Computed values

According to DFT (r2SCAN), BeGeP2 in I-42d (temperature: 300) has a c-axis lattice thermal conductivity at 300 K from the Boltzmann transport equation with r2SCAN of 69.74 W/m-K and a lattice thermal conductivity enhancement on isotopic purification at 300 K (r2SCAN) of 19.5 %. At the DFT (r2SCAN) level, Cs2Li2SnO4 in P-1, #2 (temperature: 300) shows a c-axis lattice thermal conductivity at 300 K from the Boltzmann transport equation with r2SCAN of 0.76 W/m-K. At the DFT (r2SCAN) level, B3 zinc(II) oxide (temperature: 300, grain: 20) shows a c-axis lattice thermal conductivity at 300 K from the Boltzmann transport equation with r2SCAN of 52.98 W/m-K. In experiments on ZnO (P63mc), the thermal conductivity is 54 W/(m K) (single crystal, along c, 300 K). At the DFT (r2SCAN) level, PdPt3Se4 in P4_2/m, #84 (temperature: 300) shows a c-axis lattice thermal conductivity at 300 K from the Boltzmann transport equation with r2SCAN of 11.90 W/m-K.